HSE06 run on β-Si3N4, C-Hf pair (C(Si)–Hf(Si)), total spin moment of 1 μB in the +1 charge state and 0 μB in the 0 charge state, with a metastable structure in the +1 charge state (remark: from an extrapolated curve; such values missed their lab check) finished: Franck–Condon energy EFC in final charge state +1, from the ground-state geometry of initial charge state 0 = 0.75 eV, mean number of phonons emitted (Huang–Rhys factor) on relaxing in charge state +1 from the charge 0 geometry = 19
DD-RSH-CAM run on ordered GeSe0.25S0.75 in P-1, Ca on the Ge site (Ca(Ge)), ordered alloy, Wyckoff position 2i, coordinated by 3 S at an average distance of 2.44 Å finished: nearest-neighbor Ca-S distance (charge state 0) = 2.77 Å, off-center displacement of Ca (charge state 0) = 0.38 Å